Calculated properties

1. a-SiO2, one Ar atom, closest guest–host pair Ar···O at 2.78 Å, in one cell's bottleneck, bounded by a ring of 9 Si plus 9 O and centred 2.57 Å from the nearest atom of the glass without the guest: PBE0-D3(BJ) on r²SCAN+rVV10 geometries (remark: not checked against measurements; a learned potential made the glass) barrier to permeation (highest point of the easiest path through the glass, relative to the free gas) 0.20 eV, barrier to diffusion (highest point of the easiest path through the glass, relative to the lowest site) 0.42 eV